Calculated properties

* Ir (Fm-3m), cleavage along a (111) plane decorated with He interstitials, He areal density 3.91 nm⁻², i.e. 1 per 4 in-plane primitive cells, uncharged cell, interlayer spacing 2.22 Å at the cut: r2SCAN meta-GGA (remark: not checked against measurements) change in rigid work of separation per He atom relative to the pure crystal -3.55 eV, maximum traction under rigid separation 22.3 GPa, peak traction change Δσ_max/σ_max,0 relative to the pure crystal -47.6 %